Calculated properties

Task: estimate the r²SCAN+rVV10 on rescaled r²SCAN geometries result for Br trapped at a vacancy of Al in RuAl [Pm-3m, no. 221] (remark: not checked against measurements; the small cell strains the interstitial, raising its energy; the lone vacancy reconstructs, with one Ru atom moved from its own site to a site of Al).
Answer: log10 of the vacancies per host atom needed to trap half of the Br (100 °C) -90.5, log10 of the vacancies per host atom needed to trap half of the Br (400 °C) -50.0 and log10 of the vacancies per host atom needed to trap half of the Br (800 °C) -31.2

Q: What does r²SCAN+rVV10 on rescaled r²SCAN geometries give for Br trapped at a vacancy of Si in VSi2 [P6222] (remark: not checked against measurements; the lowest interstitial has a host atom off its site, which may take a high barrier to reach; in the undisturbed crystal it would dissolve less, bind to vacancies much more strongly and perhaps move faster)?
A: The log10 of the vacancies per host atom needed to trap half of the Br (100 °C) is -92.6, the log10 of the vacancies per host atom needed to trap half of the Br (400 °C) is -51.2 and the log10 of the vacancies per host atom needed to trap half of the Br (800 °C) is -32.1.

Task: estimate the RPBE on rescaled r²SCAN geometries result for Br trapped at a vacancy of N in MoN [Pnma, no. 62] (remark: not checked against measurements; the small cell strains the interstitial, raising its energy).
Answer: log10 of the vacancies per host atom needed to trap half of the Br (100 °C) -48.4, log10 of the vacancies per host atom needed to trap half of the Br (400 °C) -26.8 and log10 of the vacancies per host atom needed to trap half of the Br (800 °C) -16.8